First-principles data

[r²SCAN] InRu2Nb2 in Cmcm: D(E_F) = 0.26 per eV per atom
[r²SCAN] Al4BaO7 in C2/c: Pugh's ductility index (B/G) = 2.13, longitudinal sound velocity = 7.00 km/s, shear sound velocity = 3.76 km/s, average sound velocity = 4.20 km/s, θ_D = 521 K, theoretical minimum κ_L = 1.4 W m-1 K-1
[r2SCAN + spin-orbit coupling] CaAlTaO5 in C2/c: r²SCAN energy gap with spin-orbit interaction = 4.43 eV
[r²SCAN] Pd4MgSb in C2/m, 121Sb Mössbauer spectrum: isomer shift (IS) at the Sb site relative to InSb = 1.40 mm/s, quadrupole coupling eQV_zz at the Sb site = 1.75 mm/s, principal component of the electric field gradient at the antimony site = -4.00 ×10²¹ V/m², electric field gradient asymmetry η at the antimony nucleus = 0.19
[r²SCAN] AlZr4PN2 in P-6m2: L* value = 78, redness (a*) = 1, CIE 1976 b* coordinate = -4, C* (CIELAB color) = 4
[HSE06] Na2CO3 in P6_3/mmc: theoretical smallest valence-to-conduction band separation at the same k-point = 5.13 eV, theoretical electronic band gap E_g with SOC included = 5.13 eV
[HSE06] Na5NiO2S in P4/mmm: maximum absolute local magnetic moment on Ni (atomic-sphere integration) = 0.92 μ_B
[r2SCAN+rVV10] TiSc2Na3Te6 in C2/m: hole effective mass along b = 2.3 m0, effective mass of holes normal to the (100) plane = 3.6 m0, c-axis hole effective mass = 9.1 m0